Within hybrid DFT (HSE06), substitutional Ge on the As site (GeAs) in AsFO (Cc, No. 9) (1 out of 12) (remark: doubtful: differences from other cells or methods may come from unequal k-meshes, smearings or other settings) is found to have a largest local spin magnetic moment μ_spin of 0.175 μB.